Task: estimate the PET-MAD-S 1.6 (machine-learned potential) result for Sr2Pd4As3Bi (P-4m2) (remark: without LO-TO splitting).
Answer: highest zone-center phonon frequency 215 cm-1

Task: estimate the PBEsol result for Al$_4$Co$_5$ (I4/mmm).
Answer: formation energy -0.29 eV/atom